First-principles data

Formula; Symmetry; System; Functional; Remark; Result
amorphous oxide with a metal composition of In:Ga:Zn = 2:1:2; -; "Zn atom (bonded to 5 O; to 4 O without the defect; 3.80 Å from the defect) at an O vacancy (charge +2; the missing O was bonded to 3 In; nearest metals In at 2.3 Å, In at 2.4 Å, In at 2.5 Å, Zn at 3.2 Å and In at 3.4 Å)"; r2SCAN meta-GGA; "not checked against measurements; a learned potential made the glass; includes a lasting rearrangement of the glass; without the cell's charged background, about 0.2 eV higher per unit of positive charge; with the core hole its sign may differ"; "Zn 1s BE shift (initial state only) vs. mean Zn BE of the defect-free film -0.06 eV; initial-state Zn 1s core-level shift (CLS) from the same atom's binding energy in the pristine structure -0.11 eV"
beta-Ga2O3; C2/m; Be on Ga's site next to C on O's site, charge 0, spin 1/2, on the Ga site with 4 O at a mean 1.84 Å and the O site with 3 Ga at a mean 1.87 Å, about C1 symmetry; PBEsol on HSE06 geometries; this charge is never the stable one; "N↑ − N↓ summed over all Be atoms 0.07 electrons; N↑ − N↓ summed over all C atoms 0.67 electrons; N↑ − N↓ summed over all Ga atoms 0.06 electrons; N↑ − N↓ summed over all O atoms 0.20 electrons"